First-principles data

## Ta2NbMo5 (I4/mmm), (100) surface, 11.2 Å film
r²SCAN+SOC results
work function: 4.6 eV

## (11-20)-oriented CoNiCu₂ surface (No. 160), 7.4-Å-thick slab
SOGGA results
work function: 4.4 eV

## (110)-oriented TiRuRhZn surface (No. 216), 6.4-Å-thick slab
HSE06 results
work function: 4.5 eV

## Ta₅W₄Zn, (101) thin film, film thickness ~13 Å, {510}-oriented with respect to the parent cubic axes, V in place of the outermost Ta
r2SCAN results
remark: doubtful
work function: 3.8 eV